Computed values

Mo3Se4 [R-3], W substituting for Mo, 1 in 12
functional: HSE06
remark: doubtful: the cell isn't fully relaxed
substitution energy E_sub: 0.43 eV

Ta2Nb2CN3(11-20) slab [P-3m1, no. 164], 7.7 Å thick film
functional: HSE06
E_vac − E_F: 4.02 eV

IrGe2(110) slab [Fm-3m, no. 225], 8.4 Å thick film
functional: r²SCAN
surface energy σ: 1.14 J m⁻²

BeSe (beryllium selenide), freestanding sheet
functional: HSE06
EA: 2.36 eV

RbKSn2Bi2 [P3m1, no. 156], neutral Bi self-interstitial (Bi_i), 24-atom simulation cell
functional: WC
theoretical energy separation between the highest filled and lowest empty states: 0.000 eV

CoAl6Ge2 [P-62m, no. 189]
functional: PBEsol
D(E) averaged from about 0.2 eV below to about 0.2 eV above E_F: 0.234 states/eV per atom

Y4ScAg5(110) slab [P4/mmm, no. 123], 9.9 Å thick film
functional: LDA
D(E) averaged from about 0.2 eV below to about 0.2 eV above E_F: 0.984 states/eV per atom

Mg6CdZnS8 [P4/mmm, no. 123]
functional: evGW@r2SCAN
theoretical largest energy gap near the Fermi level: 1.483 eV
theoretical energy separation between the highest filled and lowest empty states: 1.483 eV

TaW3S2Se6 [P-6m2, no. 187], neutral S self-interstitial (S_i), 48-atom simulation cell
functional: rVV10
D(E) averaged from about 0.4 eV below to about 0.4 eV above E_F: 0.199 states/eV per atom

Ti2Ag [I4/mmm, no. 139], Ag-site Na (NaAg), 1/9 substitution
functional: HSE06
D(E) averaged from about 0.4 eV below to about 0.4 eV above E_F: 0.501 states/eV per atom

Mg5Rh6Sn [Cmmm], (010) surface, 19.7 Å film
functional: HISS
remark: doubtful
D(E) averaged from about 0.2 eV below to about 0.2 eV above E_F: 0.348 states/eV per atom

CsCoF3(11-20) slab [P63/mmc, no. 194], 12.5 Å thick film
functional: r2SCAN+rVV10
remark: doubtful: the reference from which the result counts may be unsound
surface energy σ: 0.22 J m⁻²

Cs2NaFeCl6 (cesium sodium iron chloride) [I4/mmm, no. 139], Cl-site Se (SeCl), 1/18 substitution
functional: PBEsol
substitution energy E_sub: 2.22 eV

BaSrSn2F12 [R-3m]
functional: HSE06
remark: doubtful: the cell and its end members may not have kept one structure
energy relative to the composition-weighted average of BaSnF6 and SrSnF6 in their R-3m forms: -0.151 meV atom⁻¹

AgBi2S3F(010) slab [P21/m, no. 11], 9.8 Å thick film
functional: r²SCAN
EA: 3.58 eV

Ga6AlAs6Sb [R3m], neutral As-on-Ga antisite (site 3 of 6), 42-atom cell, from the pure elements
functional: LDA
remark: doubtful: it includes the strain energy of another functional's geometry
formation energy E_f: 1.95 eV

BaZn3Ga [I4mm], (100) surface, 9.0 Å film
functional: LDA
theoretical band gap E_g: 0.00 eV

WMoS3Se [C2/m]
functional: rVV10
m_h* (harmonic average over directions): 0.829 m0

Au2Cu(001) slab [I4/mmm, no. 139], 11.4 Å thick film
functional: HSE06
theoretical band gap E_g: 0.00 eV

Ti3Ag(100) slab [P4/nmm, no. 129], 4.3 Å thick film
functional: HSE03
theoretical band gap E_g: 0.00 eV

AuIn [P63/mmc, no. 194]
functional: HISS+SOC
D(E) averaged from about 0.2 eV below to about 0.2 eV above E_F: 0.362 states/eV per atom
mean magnitude of the group velocity on the Fermi surface: 11.91 10⁵ m/s

In5As3S3 [Pm, no. 6], neutral vacant As site (VAs) (site 2 of 2), 33-atom simulation cell
functional: r²SCAN
avg. 1NN radial relaxation around the defect (+ outward, − inward): -0.095 Å
max. displacement of host atoms: 1.007 Å

Zr2Ta3Si4 [P21/c, no. 14]
functional: HSE06
average volume per atom: 16.4 Å³ per atom

WTi2SnS8 [C2/m, no. 12], neutral W self-interstitial (W_i), 36-atom simulation cell
functional: rev-vdW-DF2
D(E) averaged from about 0.4 eV below to about 0.4 eV above E_F: 0.344 states/eV per atom